{"formula": "alpha-quartz silica", "case": "pair made of Zr on the Si site and interstitial O (Zr_Si–Oᵢ), in its lowest form at each charge", "xc": "HSE06", "remark": "the supercell may bias an open shell's anisotropy; not checked against measurements", "dE_f/dε_∥ ((001) biaxial strain, tension positive, charge state -1, EF = E_VBM) [meV/%]": -122, "dE_f/dε for uniaxial stress ∥ [100] (ε > 0 in tension, q = -1, EF = E_VBM, min. over orientations) [meV/%]": -93, "max. dE_f/dε over orientations (uniaxial stress ∥ [100], tensile ε > 0, q = -1, EF = E_VBM) [meV/%]": -14}